First-principles data

Q: What does LAK give for the point defect N(O) (site 2 of 2) in Sr2Co2O5 (P4/mmm, no. 123) (N doping level: 20%)?
A: The net spin moment of the cell is 6.085 μB and the largest spin moment on one atom is 2.288 μB.

Q: What does DFT-PBE give for Sn substituting for Al in chalcopyrite AgAlSe2 (I-42d) (1 in 8)?
A: The lattice constant a is 6.053 Å, the lattice constant c is 11.32 Å, the mean distance from the doped site to its 4 nearest neighbours is 2.723 Å and the change in volume per atom is 2.622 %.

Q: What does HSE06@PBE give for the ZnSiO3 (001) surface (C2/m, no. 12) (11.0 Å thin film)?
A: The ionization potential is 9.07 eV.

Task: estimate the DFT-PBE result for a 2D sheet of Y4ClF3 (remark: doubtful).
Answer: density of states within about 0.4 eV of the Fermi level 0.804 states/eV per atom